First-principles data

According to HSEsol, VCo in No. 221 has a volume of 11.8 Å³ per atom.

According to r2SCAN, Sr6Te3S2Se in No. 5 (remark: doubtful) has a mean electron effective mass of 0.39 electron masses.

According to LDA, ZrSc2Mg in No. 123 has a density of states within about 0.2 eV of the Fermi level of 1.165 states/eV per atom and a mean Fermi velocity of 2.176 10⁵ m/s.

At the r2SCAN level, TaW2B6 in R-3m (-1.5% uniaxial strain along [11-20]) (remark: without LO-TO splitting) shows a highest zone-center phonon frequency of 926 cm⁻¹.

At the PBEsol level, AuSrO2 in No. 123 shows a volume of 14.9 Å³ per atom.

According to HSE06, Cu2HgGeS2Se2 in Fmm2 has a volume of 21.8 Å³ per atom.

Experimentally, MnPt3 (Pm-3m) has an ordered moment of 3.6 μB (Cu3Au type, for Mn, 77 K, atomically ordered). According to OFR2, L12 MnPt3 in Pm-3m has a density of states within about 0.2 eV of the Fermi level of 0.765 states/eV per atom, a mean Fermi velocity of 4.328 10⁵ m/s, a spin polarisation near the Fermi level of 21.45 % and a largest spin moment on one atom of 3.864 μB.

At the PBEsol+SOC level, ordered Ba0.5Ca0.5N6 in No. 6 (remark: doubtful: it includes the strain energy of another functional's geometry) shows a formation energy of -0.26 eV per atom.

According to LDA, Mg2TiSe4 in Fd-3m (at 1.5 GPa) has a volume of 22.2 Å³ per atom.

At the HSE06 level, W3Hf in No. 123 shows a density of states within about 0.2 eV of the Fermi level of 0.724 states/eV per atom and a mean Fermi velocity of 6.146 10⁵ m/s.

At the r²SCAN+rVV10 level, Co2MnVTa2 in No. 12 (remark: doubtful) shows a formation energy of -0.19 eV per atom.

According to r2SCAN, Cs2KCo3Se6 in C2/m (+2.4% biaxial strain in the (100) plane, other dimensions held) has an energy relative to the unstrained cell of 9.992 meV/atom and a mean in-plane stress, positive in tension of 2.741 GPa.

As measured, unstrained VPt3 (phase not stated) has an ordered moment of 1 μB (for V, 1.7 K, atomically ordered). At the HSE06 level, D022 VPt3 in I4/mmm (-0.75% uniaxial strain along [110]) shows a density of states within about 0.2 eV of the Fermi level of 0.585 states/eV per atom, a spin polarisation near the Fermi level of 55.22 %, a largest spin moment on one atom of 1.886 μB, an energy relative to the unstrained cell of 0.851 meV/atom and a uniaxial stress, positive in tension of -2.582 GPa.

At the r2SCAN level, CoCN2 in P63/mmc (-2% biaxial strain in the (0001) plane) shows a lowest optical phonon at the zone centre (negative if imaginary) of 81.81 cm⁻¹.

At the r2SCAN level, LaTeF in No. 12 shows a theoretical band gap of 1.41 eV.

At the HSE03 level, W2MoGeC4 in P3m1 shows a density of states within about 0.2 eV of the Fermi level of 0.379 states/eV per atom.